Simulation summary

## LiTaWO₆ (011̄5) (R3)
r²SCAN+rVV10 results
surface energy: 1.27 J/m2

## Li₅Cu₂Ni₃O₁₀ (120) (P1̄)
r2SCAN meta-GGA results
surface energy: 1.31 J/m2

## Bi₁₃O₂₀ (111) (I23)
r2SCAN meta-GGA results
remark: may be polar
surface energy: 0.47 J/m2

## SrInBi2 (P4/mmm), (101) surface
r²SCAN+rVV10 results
surface energy: 0.57 J/m2

## Y₆Bi₁₇NbO₃₆ (110) (P1)
r2SCAN meta-GGA results
remark: perhaps lowered by a distortion
surface energy: 0.53 J/m2

## Dy₃SiS₂ (010) (Immm)
r2SCAN meta-GGA results
surface energy: 0.80 J/m2

## CaIn₂O₄ (100) (Fd3̄m)
r2SCAN meta-GGA results
remark: may be polar
surface energy: 1.61 J/m2

## TaGe (P213), (210) surface
DFT (PBEsol) results
surface energy: 2.26 J/m2